{"compound": "CrMn6Al5", "space_group": "Cmmm, orthorhombic", "method": "r2SCAN", "mean atoms-in-molecules (AIM) charge on Cr [e]": 0.16, "mean atoms-in-molecules (AIM) charge on Mn [e]": -0.49, "mean atoms-in-molecules (AIM) charge on Al [e]": 0.56}
{"compound": "Pt6Cu5P", "space_group": "C2/m, monoclinic", "method": "r2SCAN", "mean atoms-in-molecules (AIM) charge on Pt [e]": -0.37, "mean atoms-in-molecules (AIM) charge on Cu [e]": 0.39, "mean atoms-in-molecules (AIM) charge on P [e]": 0.30}
{"compound": "pre-perovskite PbTiO3", "space_group": "I4/m", "method": "r2SCAN", "mean atoms-in-molecules (AIM) charge on Pb [e]": 1.39, "mean atoms-in-molecules (AIM) charge on Ti [e]": 2.29, "mean atoms-in-molecules (AIM) charge on O [e]": -1.23}
{"compound": "Ba2MgBr6", "space_group": "P21/c, monoclinic", "method": "r²SCAN+rVV10", "mean atoms-in-molecules (AIM) charge on Ba [e]": 1.58, "mean atoms-in-molecules (AIM) charge on Mg [e]": 1.71, "mean atoms-in-molecules (AIM) charge on Br [e]": -0.81}
{"compound": "InSb2S4I", "space_group": "C2/m", "method": "r²SCAN+rVV10", "mean atoms-in-molecules (AIM) charge on In [e]": 1.43, "mean atoms-in-molecules (AIM) charge on Sb [e]": 1.26, "mean atoms-in-molecules (AIM) charge on S [e]": -0.87, "mean atoms-in-molecules (AIM) charge on I [e]": -0.48}
{"compound": "BaLa2ZnO5", "space_group": "I4/mcm", "method": "r2SCAN", "mean atoms-in-molecules (AIM) charge on Ba [e]": 1.56, "mean atoms-in-molecules (AIM) charge on La [e]": 2.07, "mean atoms-in-molecules (AIM) charge on Zn [e]": 1.20, "mean atoms-in-molecules (AIM) charge on O [e]": -1.38}
{"compound": "Fe5Co3", "space_group": "C2, monoclinic", "method": "r2SCAN", "mean atoms-in-molecules (AIM) charge on Fe [e]": 0.13, "mean atoms-in-molecules (AIM) charge on Co [e]": -0.22}
{"compound": "Fe2Co13", "space_group": "P-1", "method": "r2SCAN", "mean atoms-in-molecules (AIM) charge on Fe [e]": 0.26, "mean atoms-in-molecules (AIM) charge on Co [e]": -0.04}